Computed values

With r²SCAN+rVV10, we obtain for NdUH2Br4 (space group P-6m2) a separation of the two highest valence bands in the VBM spin channel of 0.01 eV.